Compound; Symmetry; Case; Method; Remark; Result
fluorine loss from adsorbed SiClF2 (SiClF2* → SiClF* + F*) on the Mo/Si-terminated (110) slab of tetragonal MoSi2; -; -; harmonic transition-state theory on r²SCAN+rVV10//rev-vdW-DF2; the same calculation in rev-vdW-DF2 missed its lab check on barriers; "log10 of the forward rate constant in s⁻¹ at 200 °C 3.3; log10 of the forward rate constant in s⁻¹ at 300 °C 5.0; log10 of the forward rate constant in s⁻¹ at 400 °C 6.1; log10 of the reverse rate constant in s⁻¹ at 300 °C, per site at unit coverages 11.6"
the reaction CHCO* → CH* + CO* on Ru(0001); -; -; harmonic transition-state theory on rev-vdW-DF2; this method missed its lab check on barriers; "log10 of the forward rate constant in s⁻¹ at 200 °C 10.0; log10 of the forward rate constant in s⁻¹ at 300 °C 10.6; log10 of the forward rate constant in s⁻¹ at 400 °C 11.1; log10 of the reverse rate constant in s⁻¹ at 300 °C, per site at unit coverages 1.9"
cubic diamond (C); -; Va_{C}-Si_{C}, charge -2, atom: C with 3 C at 1.51 to 1.55 Å and 1 Si at 1.96 Å, 2.0 Å from the defect; r²SCAN ΔSCF; such values missed their lab check; "change in carbon 1s binding energy from its perfect-crystal value -3.45 eV; C 1s BE shift due to initial-state effects, relative to the perfect lattice -3.38 eV; final-state relaxation contribution to the C 1s BE shift from the perfect-lattice value -0.07 eV"
BH2F adsorbed on Mo(110); -; -; detailed balance with unit sticking on optB88-vdW//rev-vdW-DF2; the same calculation in rev-vdW-DF2 missed its lab check on binding energies; "log10 k_des (s⁻¹) at 200 °C -3.5; log10 k_des (s⁻¹) at 300 °C 0.1; log10 k_des (s⁻¹) at 400 °C 2.5"
a-In–Ga–Zn–O with cation ratio In:Ga:Zn = 1:3:2; -; "Ga atom (bonded to 4 O; 3.81 Å from the defect) at an O vacancy (charge +2; the missing O was bonded to 1 In and 2 Ga; nearest metals Ga at 2.3 Å, In at 2.3 Å, Ga at 2.8 Å, Ga at 3.2 Å and Ga at 3.2 Å)"; HSE06 on r²SCAN geometries; "such values missed their lab check; a learned potential made the glass; the sign means little, as η is near 1"; quadrupole interaction constant C_Q of the ⁷¹Ga nucleus 18.8 MHz
gas-phase oxidative addition Ir(MeCp) + SiH4 → IrH(MeCp)(SiH3); -; -; ωB97X-D3(BJ); -; "separation in the product of the silicon and hydrogen atoms whose bond was cleaved 2.59 angstrom; Mayer bond order (MBO) of the cleaved Si–H bond in the product 0.06; r(Ir–Si) for the bond formed in the product 2.34 angstrom; Mayer bond order of the new Ir-Si bond in the product 1.02; r(Ir–H) for the bond formed in the product 1.61 angstrom; Mayer bond order of the new Ir-H bond in the product 0.88"
In interstitial embedded within the layer of free-standing monolayer InSe; -; -; HSE06 hybrid DFT; -; "charge state with the lowest formation energy at midgap EF 1 e; upper limit of the stable charge-state range 1 e; minimum stable defect charge q_min -1 e"
hydroxylated m-HfO2(-111) with 2.3 terminal and 2.3 bridging OH groups per nm²; -; "band of the skeletal bend at C bonded to two C and N (mixed with the skeletal bend at CH bonded to two C; the 2nd highest in wavenumber of 4 such; one mode per cell) at the reacting site after the step OH* + aniline → NHPh* + H2O, A_cell = 1.3 nm²"; r²SCAN+rVV10; "not checked against measurements; the product may have lower forms"; infrared band strength per cell for out-of-plane polarisation 9.5 km/mol
amorphous SiO2 with 4.1 OH per nm²; -; TiI4 adsorbed, 1.45 nm² cell; r²SCAN+rVV10; "not checked against measurements; one patch of a glass that a learned potential made; the slab has a lower form"; molecular adsorption energy (negative if bound) -0.78 eV
additional indium atom in the amorphous Al2O3 matrix; -; Fermi level in the centre of the gap; PBEsol on r²SCAN geometries; "not checked against measurements; a learned potential made the glass"; energetically favored charge state 1 e
Si; -; point defect Pd_{Si}, charge +1, spin 1/2, about C3v symmetry, nucleus: Si with 4 Si at 2.34 to 2.35 Å, 2.34 Å from the atom with the most spin, mean of 3 alike; DD-PBE0 on HSE06 geometries; -; spin-up minus spin-down electron count in the atom's Voronoi cell 0.020 electrons
3C-SiC; F-43m; point defect Fe_{Si}, defect charge +1, spin moment 1 μB, phonon-electron scattering not included; HSE06 (partly with r²SCAN force constants) + T-matrix and Boltzmann transport; "the same calculation in r2SCAN missed its lab check on dopants that give free carriers; the defect's scattering is probably a little low; leaves out scattering by the defect's spin or reorientation; may not be converged in the phonon mesh; from a small supercell, whose images affect the defect strongly"; "lattice contribution to the thermal conductivity at 300 K with 1 × 10¹⁷ defects per cm³ 540 W/m·K; κph (T = 300 K, n_def = 1 × 10¹⁸ cm⁻³) 527 W/m·K; 300 K lattice thermal conductivity at a defect density of 1E19 cm-3 451 W/m·K; κ_latt(300 K) at a defect concentration of 1×10²⁰ cm⁻³ 271 W/m·K; lattice thermal conductivity at 300 K for a defect concentration of 1 × 10²¹ cm⁻³ 124 W/m·K"
ZnO(0001) (wurtzite, hydroxylated, 5.6 bridging OH/nm²); -; "N atom (in C6H18HfN3; bonded to 2 C and Hf, and to Zn of the surface; one of 2 alike) of the adsorbed product of the step O-H* + Hf(NMe2)4 → O-Hf(NMe2)3* + HNMe2, coverage = 0.92/nm2"; r²SCAN+rVV10; "the slab has an unscreened polarization field; the product may have lower forms"; "d(N–C) 1.47 angstrom; d(N–Hf) 2.31 angstrom; d(N–Zn_surf) 2.20 angstrom; height h above the top non-H atom of the adsorbate-free slab 1.2 angstrom"
gaseous AuMe⁺; -; doublet, cation of: methylgold; ωB97X-D3(BJ); -; internuclear separation R(Au–C) 2.069 angstrom
gaseous SiBr2I; -; name: dibromoiodosilyl radical; ωB97M-V without VV10//ωB97X-D3(BJ); not checked against measurements; electronic contribution to the mean static polarizability 16.1 Å^3
cyclo[CH2CH2CH2CH2CH2] adsorbed on Al-terminated γ-TiAl(110); -; -; optB88-vdW//rev-vdW-DF2; the same calculation in rev-vdW-DF2 missed its lab check on binding energies; "Gibbs free energy change on adsorption (harmonic) at 200 °C and 10 Pa 0.68 eV; Gibbs free energy change on adsorption (harmonic) at 300 °C and 10 Pa 0.90 eV; Gibbs free energy change on adsorption (harmonic) at 400 °C and 10 Pa 1.12 eV"
gaseous TaCl(OEt); -; name: chloro(ethoxo)tantalum; ωB97X-D3(BJ); a ground state's spin is unsure; zero-point vibrational energy (ZPVE) 1.954 eV
gamma-CuTi-type ZrAg; -; r2SCAN-relaxed structure; r²SCAN+SOC; -; "(ρ₀λ)_a, constant mean free path 12.2 ×10⁻¹⁶ Ω m²; product of bulk resistivity and electron mean free path for current along c, with constant mean free path 16.7 ×10⁻¹⁶ Ω m²; ρλ (constant λ, from direction-averaged σ) 13.4 ×10⁻¹⁶ Ω m²"
the second transition state in the aqueous cleavage of the Si-N bond of Si(SiH3)(NH2)2-NHSiH3 (a cluster model of silicon-rich nitride) by acid hydrolysis with H3O⁺; -; "3 further explicit waters, etchant at 1 mol/L, associative path; at this point: H transfer"; B3LYP-D4/C-PCM; -; "Si–N_LG distance (LG: leaving group) 1.738 angstrom; imag. freq. (abs. value) 272 cm⁻¹"
dissociation of adsorbed Si2 into 2 adsorbed Si atoms on Al/Sc-terminated Al3Sc(111); -; -; harmonic transition-state theory on RPBE//rev-vdW-DF2; "the saddle has no imaginary mode on a rigid slab; the barrier may be too low, as DFT didn't follow the whole path"; "log10 of the forward rate constant in s⁻¹ at 200 °C 12.3; log10 of the forward rate constant in s⁻¹ at 300 °C 12.4; log10 of the forward rate constant in s⁻¹ at 400 °C 12.5; log10 of the reverse rate constant in s⁻¹ at 300 °C, per site at unit coverages 6.6"
rutile-type TiO2; -; (001) epilayer with -0.5% biaxial strain, sp. gr. P42/mnm; HSE06 on r²SCAN+rVV10 geometries; not checked against measurements; calculated bandgap energy 3.4 eV
a-In–Ga–Zn–O with cation ratio In:Ga:Zn = 2:1:2; -; "Zn atom (neighbours O at 1.86, 1.90 and 1.97 Å; nearest metal Ga at 2.83 Å; 2.01 Å from the defect) at an O vacancy (charge +1; the missing O was bonded to 1 In, 1 Ga and 1 Zn; nearest metals Ga at 1.7 Å, Zn at 2.0 Å, In at 2.1 Å, In at 3.3 Å and Zn at 3.4 Å)"; HSE06 on r²SCAN geometries; "not checked against measurements; a learned potential made the glass; the structure isn't a minimum in HSE06; the isotropic part lacks core polarization; this form is never the stable one in HSE06"; "isotropic value of the ⁶⁷Zn hyperfine A tensor 20.0 MHz; ⁶⁷Zn hyperfine coupling Axx (smallest-magnitude principal value) 10.4 MHz; ⁶⁷Zn hyperfine principal value (intermediate in magnitude) 16.1 MHz; ⁶⁷Zn hyperfine principal value (largest in magnitude) 33.6 MHz"
one Mo-for-Al substitution 4.0 Å deep in Al3Ti(110) with Al termination; -; -; BEEF-vdW on rescaled rev-vdW-DF2 geometries; the same calculation in rev-vdW-DF2 missed its lab check on pure metals; ΔE_sub (Mo from Mo(s), Al to Al(s)) 0.78 eV
amorphous InGaZnO4; -; "O atom (bonded to 1 In, 1 Ga and 1 Zn; 3.96 Å from the defect) at interstitial H (charge +1; as a hydroxyl; nearest metals In at 2.5 Å, Ga at 2.6 Å, Ga at 2.7 Å, Zn at 2.7 Å and In at 3.0 Å)"; HSE06 on r²SCAN geometries; "such values missed their lab check; a learned potential made the glass"; C_Q(¹⁷O) 4.76 MHz